{"formula": "(100) Ti₂BC surface", "sg": "P2₁/m", "case": "13.1 Å thick film", "xc": "DFT-PBEsol", "specific surface energy [J/m^2]": 1.84}
{"formula": "(001) scheelite-type ZrGeO₄ surface", "case": "5.3 Å thick film", "xc": "vdW-DF-cx", "remark": "doubtful: it includes the strain energy of another functional's geometry", "specific surface energy [J/m^2]": 1.34}